DFT results

Crystal, Symmetry, Case, Method, Result
Ni4AlAs3, P-6m2, -, DFT-r2SCAN, a-axis length 3.621 angstrom; unit-cell parameter c 9.810 angstrom; mass density 7.252 g/cm³; ⟨dNN⟩ 2.394 angstrom
TiWCoCu, Pmmm, uniaxially strained by +1% along [001], DFT-r2SCAN, a-axis length 3.535 angstrom; unit-cell parameter b 3.758 angstrom; unit-cell parameter c 3.972 angstrom; mass density 11.15 g/cm³; ⟨dNN⟩ 2.579 angstrom; minimum distance from Ti to its nearest neighbors 2.579 angstrom
RbScSe2, R-3m, -, DFT-r2SCAN, a-axis length 4.020 angstrom; unit-cell parameter c 23.65 angstrom; mass density 4.339 g/cm³; ⟨dNN⟩ 2.909 angstrom; average distance d_avg from Se to the 3 nearest atoms 2.748 angstrom
AgCu2SbTe4, I-42m, 2 GPa, DFT-r2SCAN, a-axis length 6.145 angstrom; unit-cell parameter c 12.07 angstrom; mass density 6.320 g/cm³; ⟨dNN⟩ 2.593 angstrom; minimum distance from Te to its nearest neighbors 2.535 angstrom; distance from Te to its farthest first-shell neighbor 2.792 angstrom
Hf3RuZn2, P4/mmm, -, DFT-r2SCAN, a-axis length 3.251 angstrom; unit-cell parameter c 9.865 angstrom; mass density 12.22 g/cm³; ⟨dNN⟩ 2.815 angstrom
KGaSe2, I-42d, -, DFT-r2SCAN, a-axis length 7.273 angstrom; unit-cell parameter c 8.732 angstrom; mass density 3.836 g/cm³; ⟨dNN⟩ 2.628 angstrom; average distance d_avg from Ga to the 4 nearest atoms 2.416 angstrom
Ag2HgGeSe3Te, Cm, 1 GPa, DFT-r2SCAN, a-axis length 8.575 angstrom; unit-cell parameter b 8.360 angstrom; unit-cell parameter c 7.351 angstrom; mass density 6.518 g/cm³; ⟨dNN⟩ 2.502 angstrom; minimum distance from Ag to its nearest neighbors 2.590 angstrom
Ga3VO7, R3m, -, DFT-r2SCAN, a-axis length 8.073 angstrom; unit-cell parameter c 6.941 angstrom; mass density 4.731 g/cm³; ⟨dNN⟩ 1.795 angstrom; minimum distance from Ga to its nearest neighbors 1.856 angstrom; distance from Ga to its farthest first-shell neighbor 2.031 angstrom